AlTa (I41/amd) by HSEsol → density of states within about 0.4 eV of the Fermi level 0.445 states/eV per atom
Ca2Pt3Cu (R-3m) by PBEsol → density of states within about 0.4 eV of the Fermi level 0.507 states/eV per atom
Ni6RhFe (P-6m2), neutral Fe antisite on the Ni site (site 2 of 2), 24-atom cell by mBEEF → density of states within about 0.4 eV of the Fermi level 0.837 states/eV per atom, spin polarisation near the Fermi level -59.38 %, net spin moment of the cell 27.99 μB, largest spin moment on one atom 3.203 μB
InPd5Ge (P4/mmm), Zn incorporated on the Pd sublattice (12-fold site), 1 in 20 by r2SCAN+D3(BJ)-ATM+SOC → density of states within about 0.4 eV of the Fermi level 0.226 states/eV per atom
Ga4Ca (Fmmm) by optB88-vdW → density of states within about 0.4 eV of the Fermi level 0.234 states/eV per atom
SrPt2CuSi2 (P-3m1), Ge substituting for Si, 1 in 8 by r2SCAN → density of states within about 0.4 eV of the Fermi level 0.316 states/eV per atom
TiZr4HfN6 (P4mm), Se incorporated on the N sublattice (site 6 of 6), 1 in 24 by LDA → density of states within about 0.4 eV of the Fermi level 0.363 states/eV per atom
TaHf2Se3Te3 (P3m1) by HSE06+D3(BJ) → density of states within about 0.4 eV of the Fermi level 0.287 states/eV per atom
Ga5IrHf (P4/mmm), Ge incorporated on the Ga sublattice (12-fold site), 5% Ge by PBEsol → density of states within about 0.4 eV of the Fermi level 0.362 states/eV per atom
Zr6FeSn2 (P-62m) by HSE06 → density of states within about 0.4 eV of the Fermi level 0.778 states/eV per atom
Ba2Zn7In (C222), La substituting for Ba, 1 in 6 by r2SCAN → density of states within about 0.4 eV of the Fermi level 0.553 states/eV per atom
6H-FeBaO3 (P63/mmc), S incorporated on the O sublattice (site 2 of 2), 1 in 18 by mBEEF → density of states within about 0.4 eV of the Fermi level 0.205 states/eV per atom, spin polarisation near the Fermi level -97.53 %, net spin moment of the cell 20 μB, largest spin moment on one atom 3.894 μB
Cu4NiZr (F-43m), neutral Zr vacancy, 24-atom cell by r2SCAN → density of states within about 0.4 eV of the Fermi level 0.530 states/eV per atom
Ga4InPt3Ca2 (C222), Ge incorporated on the Ga sublattice (site 1 of 3), 1 in 12 by r2SCAN → density of states within about 0.4 eV of the Fermi level 0.428 states/eV per atom
Ga2Fe6B (P31m), Ge incorporated on the Ga sublattice, 1 in 6 by HSE06 → density of states within about 0.4 eV of the Fermi level 0.313 states/eV per atom, spin polarisation near the Fermi level -33.74 %, net spin moment of the cell 47.8 μB, largest spin moment on one atom 2.983 μB
η-Fe5Si3 by SCAN+rVV10 → density of states within about 0.4 eV of the Fermi level 0.665 states/eV per atom, spin polarisation near the Fermi level -55.26 %, largest spin moment on one atom 2.138 μB [measured: ordered moment = 1.05 μB (D8_8 (Mn5Si3 type), for Fe, 0 K, 4d site)]
Zn15Rh (P312), neutral Zn vacancy (site 2 of 5), 48-atom cell by PBEsol → density of states within about 0.4 eV of the Fermi level 0.263 states/eV per atom
PtYCa2Sr (P2/m) by TM → density of states within about 0.4 eV of the Fermi level 0.803 states/eV per atom
Al12Ga3Zn (P4/mmm), neutral Ga vacancy (site 2 of 2), 32-atom cell by r2SCAN → density of states within about 0.4 eV of the Fermi level 0.382 states/eV per atom
Ti2N2Se (C2/m) by PBEsol → density of states within about 0.4 eV of the Fermi level 0.173 states/eV per atom
WTaS4 (Pmmn), neutral S vacancy (next to 2 Ta and 1 W), 24-atom cell by MS1 → density of states within about 0.4 eV of the Fermi level 0.359 states/eV per atom
Al2Ni3PdHf2 (P3m1), neutral Ni antisite on the Al site (next to 6 Ni), 32-atom cell by r2SCAN+rVV10 → density of states within about 0.4 eV of the Fermi level 0.547 states/eV per atom
CdSiAs2 (cadmium silicon arsenide) (P-4m2), In incorporated on the Si sublattice, 1 in 8 by r2SCAN → density of states within about 0.4 eV of the Fermi level 0.250 states/eV per atom
Ca3Sr2Ba2 (R-3m), Hf incorporated on the Ca sublattice (next to 3 Ba, 1 Ca and 4 Sr), 1 in 12 by r2SCAN → density of states within about 0.4 eV of the Fermi level 1.415 states/eV per atom
InCr2S4 (I41/amd), vanadium incorporated on the Cr sublattice, 1 in 8 by PBEsol → density of states within about 0.4 eV of the Fermi level 0.486 states/eV per atom, spin polarisation near the Fermi level 6.45 %, net spin moment of the cell 23.41 μB, largest spin moment on one atom 2.800 μB
MoSi2-type Au2Al (I4/mmm) by AM05 → density of states within about 0.4 eV of the Fermi level 0.235 states/eV per atom
A15 V3Ge (Pm-3n), Mg incorporated on the Ge sublattice, 1 in 8 by HSE06 → density of states within about 0.4 eV of the Fermi level 0.780 states/eV per atom
HfZrCN (P3m1) by SG4 → density of states within about 0.4 eV of the Fermi level 0.233 states/eV per atom
Ga3Mg (I4/mmm), Li incorporated on the Ga sublattice (site 1 of 2), 6.67% Li by r2SCAN+D4 → density of states within about 0.4 eV of the Fermi level 0.332 states/eV per atom
SnRhZr6 (Pm-3), neutral Rh vacancy, 32-atom cell by r2SCAN+SOC → density of states within about 0.4 eV of the Fermi level 1.059 states/eV per atom
Ga4Zn3MgBa2 (P-4m2) by LDA → density of states within about 0.4 eV of the Fermi level 0.517 states/eV per atom
Al8C3N4 (R-3m) by vdW-DF-cx → density of states within about 0.4 eV of the Fermi level 0.092 states/eV per atom